Formula & Space group & Method & Calculated minimum direct band gap with spin-orbit coupling [eV] \\
\hline
BaGa2I4 & C2/m, #12 & r2SCAN+rVV10 & 2.48 \\